DFT results

| Compound | Case | Theory | Remark | Result |
|---|---|---|---|---|
| AlH(CH3)2(ads) → AlH(CH3)(ads) + CH3(ads) on RhAl(110) (Al/Rh termination, Al precoverage 15.8 nm⁻²) | 1.01 nm² cell | optB88-vdW//rev-vdW-DF2 | this method puts whole depositions too far uphill; the surface itself rearranges; an adsorbed state may be short-lived | surface reaction energy ΔE, each adsorbate in its own cell -0.20 eV |
| amorphous SiO2 surface with 4.1 OH groups per square nanometer | reaction O-H* + O-Al(OiPr)2* → (O)2Al(OiPr)* + iPrOH (later ligand exchange; following O-H* + Al(OiPr)3 → O-Al(OiPr)2* + iPrOH; the grafted Al is bonded to one O and one OH of the surface), 1.45 nm² cell | r2SCAN+rVV10 | not checked against measurements; one patch of a glass that a learned potential made | reaction energy to the separated products 1.79 eV; ΔE_r (to separated products, best site found) 1.46 eV; reaction energy excluding product desorption -0.19 eV; volatile by-product desorption energy 1.99 eV |
| the reaction N2H4* → 2 NH2* on Ru(0001) precovered with 1.9 (MeCp) per nm² | 1.59 nm² cell | optB88-vdW//rev-vdW-DF2 | not checked against measurements | surface reaction energy ΔE, each adsorbate in its own cell -1.87 eV |
| cleavage of hydrogen from surface-bound Ni(CH2CHCH2)2, with Ni(CH2CHCH2)(CH2CHCH) and H both staying adsorbed, on Ni2Al3(10-11) terminated by aluminum | - | RPBE//rev-vdW-DF2 | this method puts whole depositions too far uphill | surface reaction energy ΔE, each adsorbate in its own cell -0.67 eV |
| TiCl* decomposition into Ti* and Cl* on the Al-terminated (110) surface of Al3Ti precovered with 5.7 Al(CH3) species per nm² | 1.4 nm² cell | r2SCAN+rVV10//rev-vdW-DF2 | this method puts whole depositions too far uphill; the layer rearranges into a lower form than its reference; an adsorbed state may be short-lived; the layer has a lower arrangement that the search missed; the search may have missed a lower arrangement of the layer | surface reaction energy ΔE, each adsorbate in its own cell 0.37 eV |
| otherwise clean Ge(001)-2×1, strained by −1.5% in its plane | reaction PH2* → PH* + H* (decomposition of an adsorbed fragment; the group's H moves to a surface Ge atom that is two bonds from its site, and its P atom bonds to a surface Ge atom that is two bonds from its site) at the two atoms of one dimer (Ge-PH2 and Ge-H), 2.48 nm² cell | r2SCAN+rVV10 | not checked against measurements | energy of reaction to the product, lowest-energy site found -0.03 eV |
| cleavage of fluorine from surface-bound PF3, with PF2 and F both staying adsorbed, on Mo5Si3(110) terminated by silicon | - | rev-vdW-DF2 | not checked against measurements | surface reaction energy ΔE, each adsorbate in its own cell -1.05 eV |
| reaction SiH2Cl2* → SiH2Cl* + Cl* on Si-terminated NbSi2(10-12) precovered with 9.1 Cl per nm² | 1.53 nm² cell | optB88-vdW//rev-vdW-DF2 | not checked against measurements; the surface itself rearranges; the layer rearranges into a lower form than its reference; an adsorbed state may be short-lived; it may split as it lands; the layer rearranges into a higher form than its reference, and a lower one may exist; the layer has a lower arrangement that the search missed; the search may have missed a lower arrangement of the layer; may include a further rebuilding of the surface | surface reaction energy ΔE, each adsorbate in its own cell 0.06 eV |
| clean rutile-type SnO2(110) | etch step *OH + *OH → *O + H2O(g) (H2O forming from OH and a neighbouring OH; once the site has reacted with 2 HCl), 1.29 nm² cell | RPBE//r2SCAN+rVV10 | not checked against measurements; other bonds change too; sensitive to the slab's thickness; the initial surface may have a lower form | reaction energy (to the separated products, at the best site found) 1.61 eV |
| reaction BC* → B* + C* on Al/Co-terminated CoAl(110) | - | optB88-vdW//rev-vdW-DF2 | not checked against measurements | surface reaction energy ΔE, each adsorbate in its own cell -0.67 eV |
| fluorine-passivated Si(100)-2×1 surface with one fluorine atom on each dimer atom | etch step ClF(g) → Cl (on the site's own Si) + F (on a further Si and a further Si), with the surface's Si-Si parted (the first reaction of ClF near the Si-Si dimer bond of (*Si)2(*SiF)SiF), 1.18 nm² cell | RPBE//r2SCAN+rVV10 | not checked against measurements | reaction energy from separated reactants to product -2.81 eV |
| the reaction Si3H8* → SiH3SiHSiH3* + H* on Si-terminated Mo3Si(110) precovered with 8.9 Cl per nm² | 1.35 nm² cell | rev-vdW-DF2 | not checked against measurements; the layer rearranges into a higher form than its reference, and a lower one may exist | surface reaction energy ΔE, each adsorbate in its own cell 0.34 eV |
| hydroxylated m-ZrO2(-111) with 4.5 bridging OH per nm² | reaction O-H* + MgCp2 → O-Mg(C5H5)* + CpH (first ligand exchange), 1.33 nm² cell | rev-vdW-DF2//r2SCAN+rVV10 | not checked against measurements | energy of reaction ΔE_r (reactants and products both separated) -0.60 eV; reaction energy ΔE at the best site sampled, with reactants and products at infinite separation -1.27 eV; reaction energy ΔE from non-interacting reactants to adsorbed products, desorption not included -1.32 eV; volatile by-product desorption energy 0.71 eV |
| dissociation of adsorbed CH3CH2I into adsorbed CH3CHI and H on Cl-precovered Ir(111) (7.8 Cl atoms per nm²) | 1.03 nm² cell | r2SCAN+rVV10//rev-vdW-DF2 | not checked against measurements; the search may have missed a lower arrangement of the layer | surface reaction energy ΔE, each adsorbate in its own cell 0.75 eV |
| the reaction CH3CHCH2* → CH3CCH2* + H* on Al/Cu-terminated η2-CuAl(001) (axes b < c < a) | - | rev-vdW-DF2 | not checked against measurements | surface reaction energy ΔE, each adsorbate in its own cell 0.71 eV |
| reaction HfCp2(NH)* → HfCp2N* + H* on Hf/N-terminated HfN(100) | - | RPBE//rev-vdW-DF2 | this method puts whole depositions too far uphill; an adsorbate's ring lies on the surface, and has nearly left its metal | surface reaction energy ΔE, each adsorbate in its own cell 0.15 eV |
| reaction ZrCpCl3* + SiH3* → ZrCpCl2* + SiH3Cl* on Si-terminated ZrSi2(021) (axes c < a < b) | - | r2SCAN+rVV10//rev-vdW-DF2 | this method puts whole depositions too far uphill | surface reaction energy ΔE, each adsorbate in its own cell 0.59 eV |
| cleavage of hydrogen from surface-bound CH3CCHCCH, with CH2CCHCCH and H both staying adsorbed, on NiAl(100) terminated by aluminum | - | r2SCAN+rVV10//rev-vdW-DF2 | not checked against measurements | surface reaction energy ΔE, each adsorbate in its own cell -0.12 eV |
| clean InAs(110) | etch step *InCl2 + Cl2(g) → *InCl2-Cl + Cl (on 1 As) (Cl2 splitting its Cl-Cl bond; once the site has reacted with 2 Cl2), 1.57 nm² cell | rev-vdW-DF2//r2SCAN+rVV10 | not checked against measurements; other bonds change too; the product isn't quite the equation's | reaction energy from the separated reactants to the product -1.73 eV |
| decomposition of adsorbed Mo(NH)(PF3)2 to adsorbed Mo(NH)(PF3) and PF3 over the Mo/N-terminated (001) surface of β-Mo2N | - | optB88-vdW//rev-vdW-DF2 | this method puts whole depositions too far uphill | surface reaction energy ΔE, each adsorbate in its own cell 0.04 eV |
| dissociation of SiClF3* into SiF3* and Cl* on the Si-terminated HfSi(210) surface (lattice parameters b < c < a) | - | rev-vdW-DF2 | not checked against measurements | surface reaction energy ΔE, each adsorbate in its own cell -1.45 eV |
| clean CoO(100) | ligand transfer O* + SO2Cl2 → O-SO2Cl* + Cl*, which hands Cl to a top Co atom (originally bonded to 5 O), 1.42 nm² cell | r2SCAN+rVV10 | not checked against measurements; includes a rearrangement of the surface | reaction energy from the separated reactants to the product -2.20 eV |
| reaction Rh(cod)(Cp)* → Rh(cod)* + (Cp)* on Rh(100) | cod: 1,5-cyclooctadiene | rev-vdW-DF2 | this method puts whole depositions too far uphill | surface reaction energy ΔE, each adsorbate in its own cell -2.54 eV |
| clean (11-20) AlN | reaction Zn(C2H5)2(g) → ZnC2H5* + C2H5* (dissociative adsorption; ZnC2H5 goes to the N atom and C2H5 to the Al atom) at two bonded surface atoms (bare Al and bare N), 1.07 nm² cell | HSE06-D3(BJ)//r2SCAN+rVV10 | not checked against measurements; the path is probably at a poor site | reaction energy relative to the separated reactants -1.96 eV |
| reaction CHC* → CH* + C* on theta-CuAl2(101) with mixed Al/Cu termination | - | r2SCAN+rVV10//rev-vdW-DF2 | not checked against measurements; the surface itself rearranges | surface reaction energy ΔE, each adsorbate in its own cell 0.51 eV |
| amorphous Y2O3 | reaction Y-O + HBr → Y-Br + H-O of one molecule with one Y-O bond, at one 2.28 Å bond picked for a low transition state and for a low product, with the attacked Y bonded to 5 O, and the leaving O to 4 Y at angles of 92°, 92° and 132° to the bond | rev-vdW-DF2 on r2SCAN+rVV10 geometries | the same calculation in r2SCAN+rVV10 missed its lab check on reaction energies; a learned potential made the glass; other bonds change too; the search is unsure in glasses with a metal; the molecule falls apart with no barrier; the attacked bond doesn't fully break; includes a lasting rearrangement of the glass | Δ_rE relative to the infinitely separated molecule and glass, negative if exoergic -1.32 eV |
| amorphous-phase TiO2 | reaction Ti-O + HBr → Ti-Br + H-O of one molecule with one Ti-O bond, lowest found in a search over such bonds | rev-vdW-DF2 on r2SCAN+rVV10 geometries | the same calculation in r2SCAN+rVV10 missed its lab check on reaction energies; a learned potential made the glass; the search is unsure in glasses with a metal; the attacked bond doesn't fully break | Δ_rE relative to the infinitely separated molecule and glass, negative if exoergic -0.30 eV |
| elementary step CH2CH* → CH2* + CH* on Ti5Si3(0001) with mixed Si/Ti termination | - | RPBE//rev-vdW-DF2 | not checked against measurements; the program warned about an electronic state | surface reaction energy ΔE, each adsorbate in its own cell -0.36 eV |
| reaction Ru(chd)(CO)* → Ru(CO)* + chd* on Al/Ru-terminated RuAl(110) | chd: 1,3-cyclohexadiene | rev-vdW-DF2 | this method puts whole depositions too far uphill | surface reaction energy ΔE, each adsorbate in its own cell 0.63 eV |
| hydroxyl-terminated α-Al2O3(0001), 15.3 bridging OH per nm² | reaction O-AlEt2* + O3 → O-AlEt(CH2CH2-OOOH)* (oxidant's insertion; following O-H* + AlEt3 → O-AlEt2* + C2H6; the grafted Al is bonded to one O and one OH of the surface), 1.37 nm² cell | rev-vdW-DF2//r2SCAN+rVV10 | not checked against measurements | reaction energy relative to the separated reactants -2.05 eV; reaction energy at the most stable site found, from separated reactants to product -2.48 eV |
| amorphous-phase Al3O3N | reaction Al-O + NH3 → Al-NH2 + H-O of one molecule with one Al-O bond, at one 1.86 Å bond picked as typical, with the attacked Al bonded to 5 O and 1 N, and the leaving O to 3 Al at angles of 129° and 140° to the bond | r2SCAN+rVV10 | this method missed its lab check on reaction energies; a learned potential made the glass; other bonds change too; the search is unsure in glasses with a metal; includes a lasting rearrangement of the glass | Δ_rE relative to the infinitely separated molecule and glass, negative if exoergic 2.41 eV |
| H/Si0.5Ge0.5(100)-(2×1) at a coverage of one H on each dimer atom | etch step (*Si)SiH3 + *Ge-H → *Si-*Ge + SiH4(g) (SiH4 leaving, with a neighbour's H; once the site has reacted with 2 H2), at the Si that starts bonded to H at 1.48, H at 1.49, H at 1.49 and Si at 2.35 Å, whose 2.35 Å bond breaks, 1.22 nm² cell | r2SCAN+rVV10 | not checked against measurements; may include the relief of strain in an etched pit; one random arrangement of the alloy | energy of reaction to the adsorbed products, before desorption 1.76 eV |